## RbMgBr3 (space group P63/mmc), (20-21) surface
r2SCAN+rVV10 results
surface energy σ: 0.25 J/m²

## Ge(SeO3)2 (space group P21/c), (011) surface
r2SCAN meta-GGA results
surface energy σ: 0.56 J/m²

## kyanite (Al$_2$SiO$_5$), (010) facet
r2SCAN meta-GGA results
surface energy σ: 1.27 J/m²

## Sr3PN (space group Pm-3m), (110) surface
r2SCAN+rVV10 results
remark: may be polar
surface energy σ: 1.41 J/m²